Computed values

r2SCAN gives tetragonal LiBiTi2O6 (No. 99) a formation energy per atom of -2.65 eV/atom. r2SCAN gives monoclinic Sr2Ca2Pb2P2BiSb (No. 8) a formation energy per atom of -0.81 eV/atom. PET-MAD-S 1.6 (machine-learned potential) gives rhombohedral InAl4NAs4 (No. 160) a formation energy per atom of -0.51 eV/atom. TM gives tetragonal ordered PdGe0.2Si0.8 (No. 123) (remark: doubtful: it includes the strain energy of another functional's geometry) a formation energy per atom of -0.38 eV/atom.